First-principles data

transition-state theory on optB88-vdW//r2SCAN+rVV10 gives the reaction [C6H6N]* + InMe3 → Me* + [C6H6N]InMe2 (InMe3 = trimethylindium) at a full inhibitor layer of aniline (bound by aniline + OH* → C6H6N* + H2O; 4.2 per nm²) on amorphous HfO2 with 6.7 OH per nm² (1.19 nm² cell, gas at 10 Pa) (remark: not checked against measurements; one patch of a glass that a learned potential made; with estimated vibrations) a log10 of the forward rate constant from the adsorbed state (s⁻¹) at 250 °C of -7.2.
transition-state theory on optB88-vdW//r2SCAN+rVV10 predicts that the reaction Mo(PhEt)* + H2 → MoH(PhEt·H)* on AlN(0001), with NH2 on three in four of the top Al atoms and NH3 on the rest, carrying the product of Mo(PhEt)2 → Mo(PhEt)* + PhEt (surface cell area 1.00 nm², p = 10 Pa) (remark: not checked against measurements; a higher saddle may lie on the way; a lower path may exist; its electronic state is in doubt; the adsorbed and transition states count from slightly different forms of the surface; the polar slab has an unscreened field; the precursor's own reaction is doubtful; the reference surface relaxed to a lower form; with estimated vibrations) has a log10 of the forward rate constant from the adsorbed state (s⁻¹) at 250 °C of 2.6.
transition-state theory on optB88-vdW//r2SCAN+rVV10 predicts that the reaction MoCl5 → MoCl5* (in which the surface's O-H bond parts) on GaN(0001) with three OH and one H2O per four surface Ga atoms (surface cell area 1.05 nm², p = 10 Pa) (remark: r2SCAN+rVV10 missed its lab check on sticking probabilities; a lower, reacted state exists; from a constrained structure, not a true saddle; includes a surface proton's move; the polar slab has an unscreened field; the slab has a lower form; with estimated vibrations) has a log10 of the forward rate constant from the adsorbed state (s⁻¹) at 250 °C of 0.6.
transition-state theory on optB88-vdW//r2SCAN+rVV10 predicts that the reaction Hf(MeCp)2Me2 → Hf(MeCp)Me2* + MeCp* (Hf(MeCp)2Me2 = dimethylbis(methylcyclopentadienyl)hafnium) at a full inhibitor layer of aniline (bound by aniline → C6H6N* + ½ H2; 2.7 per nm²) on W(110) (clean surface) (surface cell area 1.48 nm², p = 10 Pa) (remark: not checked against measurements; from a constrained structure, not a true saddle; the inhibitors move aside, over an unknown barrier; with estimated vibrations) has a log10 of the forward rate constant from the adsorbed state (s⁻¹) at 250 °C of -45.0.
transition-state theory on ωB97M-V//r2SCAN+rVV10 predicts that the reaction Ru(dmpd)* + H2 → RuH(dmpd)* + H* (with that H on an atom that held the fragment) on β-Si3N4(0001) with 6.0 OH and 6.0 NH per nm², carrying the product of O-H* + Ru(dmpd)2 → O-Ru(dmpd)* + Hdmpd (surface cell area 1.50 nm², p = 10 Pa) (remark: not checked against measurements; the precursor's own reaction is doubtful; the slab has a lower form) has a log10 of the forward rate constant from the adsorbed state (s⁻¹) at 250 °C of 6.8.
transition-state theory on rev-vdW-DF2//r2SCAN+rVV10 gives the reaction GaMe3 → GaMe2* + Me* (GaMe3 = trimethylgallium) at a full inhibitor layer of butanethiol (bound by BuSH → C4H9S* + ½ H2; 5.6 per nm²) on bare TiN(100) surface (surface cell area 1.78 nm², p = 10 Pa) (remark: not checked against measurements; from a constrained structure, not a true saddle; its electronic state is in doubt; the inhibitors move aside, over an unknown barrier; the reference layer relaxed to a lower form; with estimated vibrations) a log10 of the forward rate constant from the adsorbed state (s⁻¹) at 250 °C of -24.8.
transition-state theory on HSE06-D3(BJ)//r2SCAN+rVV10 gives the reaction O-H* + MoCl5 → O-MoCl4* + HCl at a full inhibitor layer of pinacolborane (bound by HBpin + H* → BC6H12O2* + H2; 2.7 per nm²), less one molecule per cell, on amorphous Al2O3 with 7.2 OH per nm² (1.11 nm² cell, gas at 10 Pa) (remark: not checked against measurements; one patch of a glass that a learned potential made; the slab has a lower form; with estimated vibrations) a log10 of the forward rate constant from the adsorbed state (s⁻¹) at 400 °C of 5.3.
transition-state theory on HSE06-D3(BJ)//r2SCAN+rVV10 predicts that the reaction O-H* + CoCp(CO)2 → O-Co(CO)2* + CpH (CoCp(CO)2 = dicarbonyl(cyclopentadienyl)cobalt) at a full inhibitor layer of acetic acid (bound by AcOH + OH* → C2H3O2* + H2O; 0.7 per nm²) on SiOCH, modeled as methylated amorphous SiO2 with 2.8 Si-CH3 and 1.4 OH per nm² (surface cell area 1.45 nm², p = 10 Pa) (remark: not checked against measurements; one patch of a glass that a learned potential made; the slab may have a lower form; with estimated vibrations) has a log10 of the forward rate constant from the adsorbed state (s⁻¹) at 250 °C of -13.7.
transition-state theory on optB88-vdW//r2SCAN+rVV10 gives the reaction HfCl4 → HfCl3* + Cl* at a full inhibitor layer of ethanol (bound by EtOH → C2H5O* + ½ H2; 5.4 per nm²), less one molecule per cell, on Co(0001) (clean surface) (surface cell area 1.47 nm², p = 10 Pa) (remark: not checked against measurements; from a constrained structure, not a true saddle; the inhibitors move aside, over an unknown barrier; the reference layer relaxed to a lower form; the top may be a constrained point on the way into the layer; with estimated vibrations) a log10 of the forward rate constant from the adsorbed state (s⁻¹) at 250 °C of 7.9.
transition-state theory on optB88-vdW//r2SCAN+rVV10 predicts that the reaction [C8H17S]* + Ru(tmm)(CO)3 → [C8H17S]Ru(tmm)(CO)2* + CO (Ru(tmm)(CO)3 = tricarbonyl(trimethylenemethane)ruthenium) at a full inhibitor layer of 1-octanethiol (bound by OctSH → C8H17S* + ½ H2; 6.1 per nm²) on Cu(111) (clean surface) (surface cell area 1.48 nm², p = 10 Pa) (remark: not checked against measurements; from a constrained structure, not a true saddle; with estimated vibrations) has a log10 of the forward rate constant from the adsorbed state (s⁻¹) at 250 °C of -78.0.
transition-state theory on optB88-vdW//r2SCAN+rVV10 gives the reaction [C5H14NSi]* + Ru(acac)3 → acac* + [C5H14NSi]Ru(acac)2* (Ru(acac)3 = tris(acetylacetonato)ruthenium) at a full inhibitor layer of (dimethylamino)trimethylsilane (bound by SiMe3(NMe2) → SiC5H14N* + ½ H2; 1.9 per nm²) on bare Ru(0001) (1.57 nm² cell, gas at 10 Pa) (remark: not checked against measurements; from a constrained structure, not a true saddle; with estimated vibrations) a log10 of the forward rate constant from the adsorbed state (s⁻¹) at 250 °C of -26.3.
transition-state theory on rev-vdW-DF2//r2SCAN+rVV10 gives the reaction O-H* + Ru(cymene)(chd) → O-Ru(cymene)(chd·H)* (Ru(cymene)(chd) = (1,3-cyclohexadiene)(p-cymene)ruthenium) on hydroxylated monoclinic ZrO2(-111), with 4.5 bridging OH per nm² (1.33 nm² cell, gas at 10 Pa) (remark: this method missed its lab check on sticking probabilities; a lower path may exist; the saddle may be that of another motion; with estimated vibrations) a log10 of the forward rate constant from the adsorbed state (s⁻¹) at 250 °C of 3.5.
transition-state theory on optB88-vdW//r2SCAN+rVV10 predicts that the reaction MoO2Cl2 → MoOCl2* + O* on bare NiSi(010), in the setting Pnma, whose b is the shortest axis (1.13 nm² cell, gas at 10 Pa) (remark: r2SCAN+rVV10 missed its lab check on sticking probabilities; a structure isn't fully relaxed; includes a rearrangement of the surface; other bonds change too; the adsorbed molecule has a nearly broken bond; the slab has a lower form) has a log10 of the forward rate constant from the adsorbed state (s⁻¹) at 250 °C of -1.5.
transition-state theory on rev-vdW-DF2//r2SCAN+rVV10 predicts that the reaction Ru(C5H5)(CO)2* + H2 → RuH(CO)2* + CpH on amorphous TiO2 with 4.1 OH per nm² after RuCpEt(CO)2 chemisorption by O-H* + RuCpEt(CO)2 → O-Ru(C5H5)(CO)2* + C2H6 (surface cell area 1.46 nm², p = 10 Pa) (remark: not checked against measurements; one patch of a glass that a learned potential made; with estimated vibrations) has a log10 of the forward rate constant from the adsorbed state (s⁻¹) at 250 °C of -9.0.
transition-state theory on rev-vdW-DF2//r2SCAN+rVV10 gives the reaction O-[C5H5N]* + MoO2Cl2 → O-MoOCl2(O[C5H5N])* at a full inhibitor layer of pyridine (bound by pyridine → C5H4N* + H*; 2.0 per nm²), less one molecule per cell, on model native oxide of Mo: a-MoO3, 4.1 OH nm⁻² (surface cell area 1.46 nm², p = 10 Pa) (remark: not checked against measurements; a lower path may exist; a structure isn't fully relaxed; from a constrained structure, not a true saddle; its electronic state is in doubt; one patch of a glass that a learned potential made; with estimated vibrations) a log10 of the forward rate constant from the adsorbed state (s⁻¹) at 400 °C of -5.9.
transition-state theory on optB88-vdW//r2SCAN+rVV10 predicts that the reaction Ru(tmm)(CO)3 → Ru(tmm)(CO)2* + CO* (Ru(tmm)(CO)3 = tricarbonyl(trimethylenemethane)ruthenium) at a full inhibitor layer of butylphosphonic acid (bound by BuPO3H2 → PC4H10O3* + ½ H2; 4.8 per nm²), less one molecule per cell, on Pt(111) (clean surface) (surface cell area 1.67 nm², p = 10 Pa) (remark: not checked against measurements; from a constrained structure, not a true saddle; the reference layer relaxed to a lower form; the top may be a constrained point on the way into the layer; with estimated vibrations) has a log10 of the forward rate constant from the adsorbed state (s⁻¹) at 250 °C of -9.2.
transition-state theory on rev-vdW-DF2//r2SCAN+rVV10 predicts that the reaction HfCp(NMe2)3 → Hf(NMe2)3* + C5H5* (HfCp(NMe2)3 = (cyclopentadienyl)tris(dimethylamido)hafnium) on Mo(110) with a (2×1) array of threefold-coordinated O adatoms at a coverage of 0.5 ML (surface cell area 1.12 nm², p = 10 Pa) (remark: this method missed its lab check on sticking probabilities; a higher saddle may lie on the way; crowded by its periodic images; the saddle may be that of another motion; with estimated vibrations) has a log10 of the forward rate constant from the adsorbed state (s⁻¹) at 250 °C of 4.2.
transition-state theory on ωB97M-V//r2SCAN+rVV10 predicts that the reaction Hf(OtBu)4 → Hf(OtBu)3* + OtBu* (with one of the surface's OH pulled off it and onto the Hf in the product's settled form; Hf(OtBu)4 = tetrakis(tert-butoxo)hafnium) on a-InGaZnO4 (6.9 OH/nm²) (surface cell area 2.33 nm², p = 10 Pa) (remark: r2SCAN+rVV10 missed its lab check on sticking probabilities; a lower path may exist; includes a rearrangement of the surface; one patch of a glass that a learned potential made; the adsorbed molecule has a nearly broken bond; the slab has a lower form; with estimated vibrations) has a log10 of the forward rate constant from the adsorbed state (s⁻¹) at 250 °C of -4.1.
transition-state theory on optB88-vdW//r2SCAN+rVV10 predicts that the reaction Si3H8 → SiH(SiH3)2* + H* (opening one of the surface's Si-Si bonds) on Si(110), with one H on each top Si atom (1.25 nm² cell, gas at 10 Pa) (remark: r2SCAN+rVV10 missed its lab check on sticking probabilities; with estimated vibrations) has a log10 of the forward rate constant from the adsorbed state (s⁻¹) at 250 °C of -11.9.
transition-state theory on optB88-vdW//r2SCAN+rVV10 gives the reaction [C4H9S]* + MoO2Cl2 → Cl* + [C4H9S]MoO2Cl at a full inhibitor layer of butanethiol (bound by BuSH → C4H9S* + ½ H2; 6.5 per nm²) on bare NiAl(110) surface (surface cell area 0.92 nm², p = 10 Pa) (remark: not checked against measurements; a lower path may exist; an inhibitor lifts off the surface, over an unknown barrier; from a constrained structure, not a true saddle; includes a rearrangement of the surface; the top may be a constrained point on the way into the layer; with estimated vibrations) a log10 of the forward rate constant from the adsorbed state (s⁻¹) at 400 °C of -0.1 and a log10 of the reaction probability per impingement at T = 400 °C of -12.5.
transition-state theory on rev-vdW-DF2//r2SCAN+rVV10 predicts that the reaction [C4H9O3P]* + HfCl4 → Cl* + [C4H9O3P]HfCl3* at a full inhibitor layer of butylphosphonic acid (bound by BuPO3H2 → PC4H10O3* + H*; 2.8 per nm²), less one molecule per cell, on Co native oxide surface model: wurtzite CoO(0001), 5.7 OH/nm², all bridging (surface cell area 1.40 nm², p = 10 Pa) (remark: not checked against measurements; from a constrained structure, not a true saddle; this method nearly closes the oxide's gap; with estimated vibrations) has a log10 of the forward rate constant from the adsorbed state (s⁻¹) at 250 °C of 2.2.
transition-state theory on HSE06-D3(BJ)//r2SCAN+rVV10 gives the reaction B2H6 → B2H5* + H* (with further changes of bonds) on H/Ge(100)-(2×1) at one H per dimer atom (surface cell area 1.28 nm², p = 10 Pa) (remark: r2SCAN+rVV10 missed its lab check on sticking probabilities; a lower path may exist; with estimated vibrations) a log10 of the forward rate constant from the adsorbed state (s⁻¹) at 250 °C of -18.2.
transition-state theory on optB88-vdW//r2SCAN+rVV10 predicts that the reaction O-H* + Ru(tmm)(CO)3 → O-Ru(CO)3(tmm·H)* (Ru(tmm)(CO)3 = tricarbonyl(trimethylenemethane)ruthenium) at a full inhibitor layer of butylphosphonic acid (bound by BuPO3H2 + OH* → PC4H10O3* + H2O; 3.8 per nm²), less one molecule per cell, on Ru(0001) surface covered by disordered RuO2 with 3.8 OH/nm² (Ru native-oxide model) (surface cell area 1.57 nm², p = 10 Pa) (remark: not checked against measurements; a surface atom is drawn up, over an unknown barrier; from a constrained structure, not a true saddle; its electronic state is in doubt; one patch of a glass that a learned potential made; the reference layer relaxed to a lower form; with estimated vibrations) has a log10 of the forward rate constant from the adsorbed state (s⁻¹) at 250 °C of -19.8.
transition-state theory on rev-vdW-DF2//r2SCAN+rVV10 gives the reaction O-H* + RuO4 → O-RuO3(OH)* on Si0.5Ge0.5(100):OH,H with OH on Si and H on Ge in each dimer, alternating sides along the row (surface cell area 1.22 nm², p = 10 Pa) (remark: this method missed its lab check on sticking probabilities; a lower path may exist; a lower, reacted state exists; an electron probably moves on adsorption; one random arrangement of the alloy; with estimated vibrations) a log10 of the forward rate constant from the adsorbed state (s⁻¹) at 250 °C of 8.6.